Computed values

crystal; symmetry; method; density of states within about 0.2 eV of the Fermi level [states/eV per atom]
Ru₂CeMgP₂; P3̄m1, No. 164; PBEsol; 0.998